InGaZnO$_4$ in P2/m, Sb substituting for Ga, Ga and Zn ordered in rows, charge +1, spin 1/2, about Cs symmetry, nucleus: In with 6 O at 2.15 to 2.27 Å, 3.78 Å from the atom with the most spin | HSE06 hybrid DFT (remark: this charge is never the stable one; the isotropic part lacks core polarization) | Fermi contact hyperfine parameter a of ¹¹⁵In 67.2 MHz | axial hyperfine parameter b for indium-115 (with A∥ = a + 2b) 2.44 MHz
amorphous SiO2 with 4.1 OH per nm², reaction [C11H19O2]* + Hf(NMe2)4 → NMe2* + [C11H19O2]Hf(NMe2)3 (Hf(NMe2)4 = tetrakis(dimethylamido)hafnium) at a full inhibitor layer of 2,2,6,6-tetramethyl-3,5-heptanedione (enol) (bound by Hthd + OH* → C11H19O2* + H2O; 1.4 per nm²), 1.45 nm² cell, gas at 10 Pa | transition-state theory on HSE06-D3(BJ)//r2SCAN+rVV10 (remark: not checked against measurements; a higher saddle may lie on the way; one patch of a glass that a learned potential made; the reference layer relaxed to a lower form; the slab has a lower form; with estimated vibrations) | log10 of net reaction events per site per second at 150 °C, disregarding competing reactions -37.5 | log10 of net reaction events per site per second at 250 °C, disregarding competing reactions -31.4 | log10 of net reaction events per site per second at 350 °C, disregarding competing reactions -27.2